DFT results

transition-state theory on r2SCAN+rVV10 gives tris(dimethylamino)silane adsorbed on bare Ru(0001) (1.01 nm² cell) a Arrhenius activation energy of molecular desorption (250 °C) of 2.07 eV, a log10 of the prefactor of molecular desorption in s⁻¹ (250 °C) of 21.6, a log10 of the rate constant of molecular desorption in s⁻¹ (150 °C) of -3.0, a log10 of the rate constant of molecular desorption in s⁻¹ (250 °C) of 1.7, a log10 of the rate constant of molecular desorption in s⁻¹ (350 °C) of 4.9 and a log10 of the rate constant of molecular desorption in s⁻¹ (450 °C) of 7.1.

r2SCAN+rVV10 with HSE06 band edges predicts that Cl on Se's site in 2H-MoSe2 [P63/mmc] (in the growth that favours it most, with chemical potentials relative to the elements of -1.8 eV for Cl and -1.13 eV for Se) (remark: not checked against measurements) has a formation energy with Fermi level at valence band top (charge +1) of 0.30 eV, a formation energy with Fermi level at valence band top (charge -1) of 2.69 eV and a formation energy with Fermi level in mid gap of 1.00 eV.

r2SCAN+rVV10 gives an isolated slab with 8 metal-atom layers built from bulk P21/c ZrO2 in the (110) orientation (3 NH3 adsorbed on each surface per 39 Å² cell) (remark: not checked against measurements) an effective coordination number in cation layer 1 (counted from the surface, mean of both faces) of 6.3, an effective coordination number in cation layer 2 (counted from the surface, mean of both faces) of 6.8, an effective coordination number in cation layer 3 (counted from the surface, mean of both faces) of 6.7 and an effective coordination number in cation layer 4 (counted from the surface, mean of both faces) of 6.7.

optB86b-vdW gives a 4-layer stack of H-MoTe2 in AbA BcB CbC AcA stacking (sites lettered from the bottom, anions in capitals) (remark: not checked against measurements) a spacing between the facing atomic planes of layers 1 and 2 (from the bottom) of 3.448 Å, a spacing between the facing atomic planes of layers 2 and 3 (from the bottom) of 3.408 Å and a spacing between the facing atomic planes of layers 3 and 4 (from the bottom) of 3.448 Å.

r2SCAN+rVV10 gives a free-standing (110) film of 8 cation layers cut from polar orthorhombic (Pca21) HfO2 (polar axis c, at -1.5% biaxial strain, bare) (remark: not checked against measurements; the k-mesh can miss a band edge) an ionisation energy (mean of both faces) of 5.69 eV, an electron affinity (mean of both faces) of 1.56 eV and a theoretical band gap (counting any surface states) of 4.12 eV.

ωB97X-D3(BJ) predicts that the product complex of the gas-phase reaction Hf(N(CH3)2)4 + SiH3NHSiH3 → Hf(N(SiH3)2)(N(CH3)2)3 + HN(CH3)2 (singlet; second reactant: a molecular model of an imide bridge; surface modeled: silicon nitride) has an entropy at 298 K and 1 bar relative to the separated reactants of -218.9 J/(mol K), a Hf-Si distance (additional bond between the two reactants) of 3.13 Å, a Hf-Si Mayer bond order (additional bond between the two reactants) of 0.14 and a total Hirshfeld charge on the first reactant's atoms of 0.23 e.

r2SCAN with semicore states gives a Ga atom (bonded to 4 O at 1.83 to 1.88 Å) in amorphous oxide of Ga and Zn in the atomic ratio 1:1 (melt-quench model no. 2, without defects) (remark: such values missed their lab check; a learned potential made the glass) a quadrupole coupling C_Q of ⁷¹Ga of 15.6 MHz.

CCSD(T)//ωB97X-D3(BJ) gives gaseous BHBr (name: bromohydridoboron) an adiabatic ionization energy of 7.44 eV.

r2SCAN ΔSCF on r2SCAN+rVV10 geometries predicts that a surface Mo atom (bonded to 10 Mo, and to O and Mo of the adsorbate; level with the adsorbate-free surface's top heavy atom) beside reacted MoOCl4 (split into ClMoO (on Mo) and 3 × Cl (on Mo)) on bare Mo(110) slab (adsorbate coverage of 0.89 per nm²) (remark: its lab check passed, but had no case like this; other products may be lower) has a core-level Mo 3d5/2 binding energy (from the Fermi level, calibrated to one measured line) of 227.74 eV, a core-level Mo 3d5/2 binding-energy shift (relative to the substrate's own line) of -0.16 eV, an initial-state part of the Mo 3d5/2 shift (relative to the substrate's own line) of -0.21 eV and a final-state (screening) part of the Mo 3d5/2 shift (relative to the substrate's own line) of 0.05 eV.

PBE0-D3(BJ)//ωB97X-D3(BJ) gives the gas-phase ion-pair dissociation e⁻ + BH(OH2) → B(OH2)⁺ + H⁻ + e⁻ (remark: not checked against measurements; a structure keeps a stray imaginary mode; the neutral has a lower form) a thermochemical threshold energy at 0 K of 9.30 eV.

PBEsol ΔSCF on r2SCAN geometries predicts that a defect pair of a S vacancy and N substituting for S (V_S–N_S) in 2H-tungsten disulfide (2H polytype, at the measured lattice, charge -1, atom: W with 1 N at 1.99 Å and 4 S at 2.39 to 2.41 Å, 2.0 Å from the defect) (remark: such values missed their lab check, which had only other elements) has a core-level W 4f binding-energy shift (relative to the perfect crystal) of -0.50 eV.

DFT-r2SCAN gives a single Ru atom inserted into an organosilicate glass network (SiCOH) with a 2:3 ratio of methyl groups to Si atoms (charge -1 e, most stable site in each amorphous cell, cell-averaged) (remark: the glass is a bond-switching model) a Bader charge of Ru of -0.03 e and a net spin moment of 1 μB.

DFT-r2SCAN predicts that wurtzite GaN alloyed with Mg and Nb at 16.7% and 8.33% of the cation sites, respectively (zero pressure, one Ga36Mg8Nb4N48 SQS) (remark: not checked against measurements) has a lattice constant a of 3.239 Å and a lattice constant c of 5.214 Å.

RPBE-D3(0) on r2SCAN+rVV10 geometries gives a single P atom on freestanding 1L h-BN with one V_B defect (remark: barely checked against measurements) a binding energy (at its deepest site, against the free atom, positive if bound) of 10.15 eV and an energy relative to an adatom on the pristine sheet (at its deepest site) of -10.01 eV.

rev-vdW-DF2 gives the loss of one H atom from adsorbed 2,4-pentanedionate to give CH3C(O)CHC(CH2)O(a) and H(a) on Ni(111) (acac: acetylacetonate) a C-H distance in the transition state (breaking bond) of 1.47 Å, a magnitude of the transition state's imaginary frequency (rigid slab) of 788 cm-1, a net Bader charge on the adsorbate in the transition state of -0.83 e and a zero-point correction to the forward barrier of -0.15 eV.

RPBE-D3//r2SCAN+rVV10 predicts that imidazole adsorbed on bare Cu2O(111) (molecular adsorbate, areal density 0.81 nm⁻²) has an adsorption energy (negative if bound) of -1.80 eV.

LAK ΔSCF on r2SCAN geometries gives an In atom (with a share of the trapped electrons; neighbours O at 2.12, 2.18, 2.25 and 2.41 Å; nearest metal In at 2.84 Å; 1.97 Å from the defect) at an O vacancy holding one H (charge -1; as H on metal; the missing O was bonded to 4 In; nearest metals In at 1.9 Å, In at 2.0 Å, In at 2.5 Å, In at 2.7 Å and Ga at 3.6 Å) in low-density amorphous InGaZnO4 (5.53 g/cm³) (remark: not checked against measurements; a learned potential made the glass; metals trap two of the electrons, and in HSE06 such forms are almost never as stable as charge +1; includes a lasting rearrangement of the glass; without the cell's charged background, about 0.2 eV higher per unit of positive charge) a core-level In 3d binding-energy shift (relative to its element's mean in the defect-free film) of -0.30 eV.

HSE06 (partly with r2SCAN force constants) + T-matrix and Boltzmann transport predicts that Ti substituting for Ga (Ti_Ga) in gallium phosphide (+1 charge state, 1 × 10²⁰ defects per cm³, excluding phonon scattering by free carriers) (remark: the same calculation in r2SCAN missed its lab check on dopants that give free carriers; from a small supercell, whose images affect the defect strongly) has a lattice thermal conductivity at 300 K (with only the defect's mass change) of 100 W/(m K).

DFT-r2SCAN predicts that zirconium nitride [Fm-3m] (stretched along [100], otherwise unconstrained) (remark: past the first instability in r2SCAN) has a strain energy (at 10% tensile strain) of 129.7 meV/atom, a strain energy (at 12.5% tensile strain) of 184.0 meV/atom and a strain energy (at 15% tensile strain) of 237.9 meV/atom.

DFT-r2SCAN predicts that an additional ruthenium atom in the amorphous Ta4N matrix (largest-void insertion with ionic relaxation, mean of the per-site values) (remark: not checked against measurements; a learned potential made the glass) has a solution energy (against bulk Ru) of -0.70 eV.

HSE06 on r2SCAN+rVV10 geometries gives polar o-ZrO2 with 6.25% of the cations replaced by La and 1.56% of the O sites left vacant as compensation (zero pressure, one Zr30La2O63 SQS) (remark: not checked against measurements) a theoretical band gap (counting any defect levels) of 4.91 eV.

rev-vdW-DF2 on r2SCAN+rVV10 geometries predicts that the reaction Si-CH3 + HBr → Si-Br + CH4 of one molecule with one Si-CH3 bond in carbon-doped oxide (SiCOH) with two CH3 for every three Si (amorphous Si27C18O45H54 model) (for one representative 1.85 Å Si–C bond, attacked Si coordinated by 3 O and 1 C, leaving C by 3 H and 1 Si, at 108°, 112° and 113° to the breaking bond) (remark: the same calculation in r2SCAN+rVV10 missed its lab check on reaction energies; the glass is a bond-switching model) has a reaction energy (from the free gas and the empty glass, with the by-product removed to the gas, negative if favourable) of -0.94 eV.

scalar-relativistic r2SCAN predicts that a free pair of neutral hafnium and osmium atoms (lowest-energy state found, separate α and β spatial orbitals) (remark: spin-contaminated, so the true ground state's may differ) has a net number of unpaired spins (0.9 Å apart) of 0.00, a net number of unpaired spins (1 Å apart) of 0.00, a net number of unpaired spins (1.1 Å apart) of 0.00, a net number of unpaired spins (1.2 Å apart) of 0.00, a net number of unpaired spins (1.3 Å apart) of 0.00 and a net number of unpaired spins (1.4 Å apart) of 0.00.

r2SCAN + T-matrix and Boltzmann transport predicts that interstitial Cu in 4H-SiC [P63mc] (4H polytype, charge +1, no free-carrier scattering, averaged over directions) (remark: this method missed its lab check on dopants that give free carriers; the defect's scattering is probably a little low) has a threshold defect concentration (lowering the lattice thermal conductivity at 300 K by 10%) of 2.1e+18 cm⁻³ and a threshold defect concentration (lowering the lattice thermal conductivity at 300 K by 50%) of 6.3e+19 cm⁻³.

RPBE gives Co substituting for Cu at the (211) twin boundary in θ-CuAl2 (1.36 solute atoms per nm²) (remark: not checked against measurements; may include another fault beside the boundary) a segregation energy from the same sort of site in bulk CuAl2 (negative if bound) (most stable site) of -0.28 eV.

transition-state theory on HSE06-D3(BJ)//r2SCAN+rVV10 gives the reaction O-H* + HfCp(NMe2)3 → O-Hf(NMe2)3* + CpH (HfCp(NMe2)3 = (cyclopentadienyl)tris(dimethylamido)hafnium) on β-Si3N4(0001) surface terminated with 6.0 OH nm⁻² and 6.0 NH nm⁻² (1.50 nm² supercell, gas pressure 10 Pa) (remark: r2SCAN+rVV10 missed its lab check on sticking probabilities; an approximate top, which may be no true saddle; the slab has a lower form; with estimated vibrations) a log10 of the net rate per site in s⁻¹, ignoring competing reactions (150 °C) of -8.7, a log10 of the net rate per site in s⁻¹, ignoring competing reactions (250 °C) of -7.8, a log10 of the net rate per site in s⁻¹, ignoring competing reactions (350 °C) of -7.2 and a log10 of the net rate per site in s⁻¹, ignoring competing reactions (450 °C) of -6.8.

rev-vdW-DF2 on r2SCAN+rVV10 geometries predicts that Sb/1H-WSe2 free-standing monolayer with a four-Se vacancy cluster made of two adjacent empty columns (one Sb atom) (remark: the same calculation in r2SCAN+rVV10 missed its lab check) has a binding energy (at its deepest site, against the free atom, positive if bound) of 3.26 eV, an energy relative to the free atom (at the transition state for passing through) of -1.41 eV, an energy relative to an adatom on the pristine sheet (at its deepest site) of -2.96 eV and an energy relative to an adatom on the pristine sheet (at the transition state for passing through) of -1.11 eV.

DFT-PBEsol gives the Σ37 (610)[001] symmetric tilt grain boundary in fcc Au (remark: the same calculation in r2SCAN missed its lab check; a lower structure may exist) a grain boundary energy of 0.535 J/m².

r2SCAN+rVV10 predicts that one Sb atom on free-standing monolayer 1H-WS2 with a vacancy of one W and all its six S neighbours (remark: this method missed its lab check; the empty opening is metastable) has a binding energy (at its deepest site, against the free atom, positive if bound) of 7.12 eV, an energy relative to bulk Sb (at its deepest site) of -4.33 eV and an energy relative to an adatom on the pristine sheet (at its deepest site) of -6.88 eV.

DFT-PBEsol predicts that rutile-type TiO2 ((110) film clamped to the lattice of RhO2, space group Cmm2) (remark: not checked against measurements) has a strain energy relative to the stress-free cell of 70.7 meV per formula unit, a mean in-plane stress (positive if tensile) of 2.3 GPa, a strain imposed on the film's plane through the basal lattice constant (positive if tensile) of -2.74 % and a strain imposed on the film's plane through lattice constant c (positive if tensile) of 4.78 %.

r2SCAN with semicore states gives an O atom (bonded to 4 In at 2.08 to 2.40 Å) in In2O3 in the amorphous phase (melt-quench model no. 1, without defects) (remark: such values missed their lab check; a learned potential made the glass) a quadrupole coupling C_Q of ¹⁷O of 4.01 MHz.

rev-vdW-DF2//r2SCAN+rVV10 gives the reaction O-H* + MoCl5 → O-MoCl4* + HCl at a full inhibitor layer of trimethoxy(propyl)silane (bound by Si(nPr)(OMe)3 + H* → SiC5H13O2* + CH4O; 1.8 per nm²), less one molecule per cell, on TiN(111) with a full monolayer of O at the next-layer N lattice sites and 1/3 ML H bonded to O (surface cell area 1.62 nm²) (remark: not checked against measurements; the adsorbed precursor is ionized, so this holds only at about one per cell) an activation barrier (from the adsorbed state) of 0.85 eV.